DFT results

When K2NiF4-type Ba₂S₄Zr is calculated with DFT (r2SCAN), the net magnetic moment μ is 0.00 Bohr magnetons per atom.